Computed values

[HSE06 ΔSCF] Si(110)/SiO2/HfO2 stack, O atom (bonded to 1 Si at 1.63 Å and 1 Hf at 1.91 Å with an angle of 163°; 5.1 Å from the defect's centre; at the SiO2/HfO2 interface nearest the channel's lower face) at interstitial H (charge -1; 0.6 Å into the amorphous SiO2 from the SiO2/HfO2 interface nearest the channel's lower face) in a stack (remark: atoms' shifts narrowly missed their lab check; one small model of the interface): core-level O 1s binding-energy shift (relative to the same atom without the defect) = -0.19 eV